First-principles data

formula; symmetry; case; theory; remark; result
(141)-oriented MoFe₂B₄ surface; Immm; -; r2SCAN; -; specific surface energy 2.30 J/m^2
In₇Si; P2₁/m; -; r2SCAN; -; "mass per unit volume 6.63 g cm⁻³; cohesive energy (E_coh) 2.66 eV atom⁻¹; density of states at the Fermi energy 0.37 per eV per atom"
Sc₄TcRuCdAl; P4/mmm; -; r2SCAN; -; "mass per unit volume 5.80 g cm⁻³; formation energy with respect to competing phases 22 meV/atom; cohesive energy (E_coh) 4.63 eV atom⁻¹; density of states at the Fermi energy 0.60 per eV per atom"
PoTeSe; Pmn21; (013) surface; r²SCAN+rVV10; may be polar; specific surface energy 0.35 J/m^2
SrMn(CO₃)₂; P2₁/m; -; r²SCAN+U; -; total magnetic moment per atom 0.00 μB per atom
SrMo₂O₆; P4/mmm; -; r2SCAN; -; "mass per unit volume 5.34 g cm⁻³; formation energy with respect to competing phases 76 meV/atom; cohesive energy (E_coh) 5.82 eV atom⁻¹; density of states at the Fermi energy 0.30 per eV per atom"
CaHgPoTe; Pmmm; -; r²SCAN+rVV10; -; ΔEf -0.84 eV atom⁻¹
Mo₅Si₆O₂₇; P1̄; -; HSE06; -; computed bandgap 2.81 eV
Mo₂MnB₄; Immm; -; r2SCAN; -; bulk modulus K 261 GPa
ZnGa₂GeAs₄; I4̄2m; -; r2SCAN; -; "mass per unit volume 5.29 g cm⁻³; formation energy with respect to competing phases 1 meV/atom; cohesive energy (E_coh) 3.15 eV atom⁻¹"
BNO4; P21/c; -; HSE06; -; computed minimum direct band gap 3.78 eV
FeNiSi; Pnma; -; r2SCAN; -; "largest atom-resolved magnetic moment 2.32 Bohr magnetons; saturation magnetic polarisation Js 0.00 T; magnitude of the spin polarisation P at the Fermi energy 0.00 %; energetic preference for ferromagnetism over the lowest-lying alternative ordering -17 meV per magnetic atom"
Mn₄Ni₃Cu₈Au; P4mm; -; r2SCAN; -; energy by which the lowest altermagnetic ordering is favored over its best non-AM competitor -20.6 meV per magnetic atom
Sr₂MgPbO; P4/mmm; -; r²SCAN+rVV10; -; total magnetic moment per atom 0.00 μB per atom
NdYSc₂O₆; Pm; -; r2SCAN; 4f moments left out; total magnetic moment per atom 0.00 μB per atom
Zn₂MnO₄; Imma; -; r²SCAN+U+rVV10; -; total magnetic moment per atom 0.00 μB per atom